[PBEsol] Cr₂Pd₃Pt₃ (Fmmm), treated as non-magnetic: density of states N(E) averaged over approximately EF ± 0.4 eV = 1.775 states/eV per atom, ΔE vs. ferromagnetic start = 687.1 meV per Cr atom
[PET-OMAD-S (machine-learned potential)] HfTa2N (P4/nmm): formation enthalpy = -0.93 eV per atom
[r2SCAN] CdHgZn₄S₆ (P3m1): directionally averaged hole effective mass (harmonic mean) = 0.563 mₑ
[LDA] Ba₃Ga₂Ge₂ (Immm) (remark: doubtful: it includes the strain energy of another functional's geometry): formation enthalpy = -0.67 eV per atom
[HSE06] BaB2F8 (P-3m1): calculated Eg^dir = 10.15 eV
[PET-MAD-S 1.6 (machine-learned potential)] Au2AgSn4 (R-3m): elastic stiffness constant C44 = 14.56 GPa, Poisson's ratio (Hill) = 0.395, longitudinal wave velocity of the polycrystalline aggregate = 3.070 km s⁻¹, transverse sound velocity vt of the polycrystalline aggregate = 1.281 km s⁻¹, Debye temperature from elastic constants = 149.3 K
[PBEsol] NiAl3 (Pmmm), +1.6% biaxial strain in the (001) plane: atomic volume = 13.9 A^3/atom
[MACE-MPA-0 (machine-learned potential)] In₂CoNiSn₂ (R3m): elastic stiffness constant C44 = 41.17 GPa, Poisson's ratio (Hill) = 0.283, longitudinal wave velocity of the polycrystalline aggregate = 4.035 km s⁻¹, transverse sound velocity vt of the polycrystalline aggregate = 2.218 km s⁻¹, Debye temperature from elastic constants = 271.6 K